Simulation summary

Within r²SCAN+U, NbCrO₄ in I4₁md is found to have a magnetic moment per atom of 0.00 μB per atom.

Within PBEsol, on the structure from r²SCAN, ZnTh2TiP2N8 in C2 is found to have a PBEsol high-frequency dielectric constant of 8.85.

Fe₂Ni₃Te₂O₁₂ in R3 was studied in r2SCAN, where its density equals 6.16 g/cm^3 and its cohesive energy of the solid equals 4.51 eV atom⁻¹.

Within r2SCAN, AcGe in Cmcm is found to have an average volume per atom of 30.5 A^3/atom.

GaLi₃Br₄ in Pm3̄m was studied in r²SCAN+rVV10, where its density equals 3.64 g/cm^3, its decomposition energy ΔE_d (compound minus competing phases) equals 123 meV atom⁻¹ and its cohesive energy of the solid equals 3.07 eV atom⁻¹.

Ga₃Ag₂Cl₁₃ in P1 was studied in r²SCAN+rVV10, where its magnetic moment per atom equals 0.00 μB per atom.

Within r²SCAN+rVV10, TeI₂Br₂ in P1̄ is found to have a magnetic moment per atom of 0.00 μB per atom.

Rb2CuSb in Cmme was studied in HSEsol, where its average volume per atom equals 36.1 A^3/atom.